Formula	Case	Functional	Total spin-up minus spin-down population of the B atoms [electrons]	Total spin-up minus spin-down population of the Cu atoms [electrons]	Total spin-up minus spin-down population of the N atoms [electrons]
c-BN	substitutional Cu on the B site, q = -1, S = 1/2, approximate Cs symmetry	DD-PBE0 on HSE06 geometries	0.01	0.60	0.39